DFT results

1. 3R-WS₂ (#160), 2D sheet, 2 layers: DFT (LDA) calculated smallest direct gap 1.901 eV [measured: bulk WS2 (3R, R3m): smallest direct gap 2.06 eV (77 K, A exciton transition energy, exciton binding not added)]